Calculated properties

crystal  space group  system  functional  result
Hg₇Se₅Te₂  R3m  -  PET-OMat-S+D3(BJ) (machine-learned potential)  min. optical phonon freq. at Γ (imag. as negative) 11.93 cm⁻¹
V₂Al  Cmcm  pressurized to 9 GPa  PET-OMat-S (machine-learned potential)  min. optical phonon freq. at Γ (imag. as negative) 154.7 cm⁻¹
NiInSn  Ima2  at the lattice parameters of AgInSn  r²SCAN  min. optical phonon freq. at Γ (imag. as negative) 28.31 cm⁻¹
Pb₃ZnSe₄  P4/mmm  -  PET-OMat-S (machine-learned potential)  min. optical phonon freq. at Γ (imag. as negative) -115.8 cm⁻¹
LaGe2NbO8  I-4  -  PBEsol  min. optical phonon freq. at Γ (imag. as negative) 57.57 cm⁻¹; mean electronic dielectric constant ε_∞ 5.455; static refractive index n(0) averaged over directions 2.336; birefringence Δn (n_e − n_o) -0.088
MgZnS₂  I4̄2d  -  PBEsol  min. optical phonon freq. at Γ (imag. as negative) 97.03 cm⁻¹; lattice thermal conductivity at 300 K, averaged over x, y and z 13.11 W/(m K); basal-plane (⊥ c) lattice thermal conductivity at T = 300 K 13.04 W/(m K); κ_L along the c axis at 300 K 13.27 W/(m K); isotropic average of the lattice thermal conductivity tensor at 300 K in the absence of isotopic disorder 13.50 W/(m K)
InGa₂AlAs₄  Pmm2  -  PBEsol  min. optical phonon freq. at Γ (imag. as negative) 51.89 cm⁻¹
RbKO₂  C2/c  uniaxial strain ∥ [001]: +2.25%  r²SCAN  min. optical phonon freq. at Γ (imag. as negative) 67.31 cm⁻¹
Sr₂NbO₄  I4/mmm  uniaxial strain ∥ [110]: +2%  MACE-MPA-0 (machine-learned potential)  min. optical phonon freq. at Γ (imag. as negative) 38.62 cm⁻¹
Eu2GaAl  R3m  -  HSE06+D3(BJ)  min. optical phonon freq. at Γ (imag. as negative) 82.98 cm⁻¹
Sc₂InN₃  P3̄m1  pressurized to 8 GPa  r²SCAN  min. optical phonon freq. at Γ (imag. as negative) 136.3 cm⁻¹; lattice thermal conductivity at 300 K, averaged over x, y and z 19.78 W/(m K); basal-plane (⊥ c) lattice thermal conductivity at T = 300 K 22.00 W/(m K); κ_L along the c axis at 300 K 15.35 W/(m K); isotropic average of the lattice thermal conductivity tensor at 300 K in the absence of isotopic disorder 19.81 W/(m K)
Ba2SeH2  I4/mmm  +1% biaxial strain in the (100) plane, other dimensions held  PET-OMat-S+D3(BJ) (machine-learned potential)  min. optical phonon freq. at Γ (imag. as negative) 66.86 cm⁻¹
BaVPO₆  P312  -  PBEsol  min. optical phonon freq. at Γ (imag. as negative) -112.1 cm⁻¹; mean electronic dielectric constant ε_∞ 4.685; static refractive index n(0) averaged over directions 2.165
YScZr  P3m1  -  SevenNet-l3i5 (machine-learned potential)  min. optical phonon freq. at Γ (imag. as negative) 56.12 cm⁻¹
TiSTe  P6₃mc  -  rev-vdW-DF2  min. optical phonon freq. at Γ (imag. as negative) 20.00 cm⁻¹
Ca₃Sb₂S₄Te₂  R3̄m  (0001) biaxial strain, ε_∥ = +1.5%, ε_⊥ = 0  MACE-MPA-0+D3(BJ) (machine-learned potential)  min. optical phonon freq. at Γ (imag. as negative) 26.47 cm⁻¹
IBrCl2  P-1  -  HSE06+D3  min. optical phonon freq. at Γ (imag. as negative) 34.16 cm⁻¹
barium orthothiosilicate (Ba₂SiS₄)  P2₁/m  -  PBEsol  min. optical phonon freq. at Γ (imag. as negative) 57.25 cm⁻¹; mean electronic dielectric constant ε_∞ 5.080; static refractive index n(0) averaged over directions 2.254
RuRh₂Pt  P4/mmm  -  PBEsol  min. optical phonon freq. at Γ (imag. as negative) 105.8 cm⁻¹; phonon-limited basal-plane resistivity at 300 K 6.817 μΩ-cm; c-axis resistivity due to electron-phonon scattering at 300 K 9.613 μΩ-cm; electron-phonon mass enhancement parameter λ 0.385; mean free path of electrons at 300 K 7.794 nm
InAl3P4  P-4m2  -  r²SCAN  min. optical phonon freq. at Γ (imag. as negative) 81.86 cm⁻¹; lattice thermal conductivity at 300 K, averaged over x, y and z 35.48 W/(m K); basal-plane (⊥ c) lattice thermal conductivity at T = 300 K 43.03 W/(m K); κ_L along the c axis at 300 K 20.37 W/(m K); isotropic average of the lattice thermal conductivity tensor at 300 K in the absence of isotopic disorder 35.54 W/(m K)
MgCu₂SnSSe₃  Cm  -  MACE-MPA-0 (machine-learned potential)  min. optical phonon freq. at Γ (imag. as negative) 58.44 cm⁻¹
CaZr₂Ir₂  I4/mmm  -  HSE06  min. optical phonon freq. at Γ (imag. as negative) 102.3 cm⁻¹
AgIr₇  P4/mmm  (110) biaxial strain, ε_∥ = -1.5%, ε_⊥ = 0  PET-OMat-S (machine-learned potential)  min. optical phonon freq. at Γ (imag. as negative) 52.84 cm⁻¹
TlGeI3  R-3  -  PET-OMat-S (machine-learned potential)  min. optical phonon freq. at Γ (imag. as negative) 18.57 cm⁻¹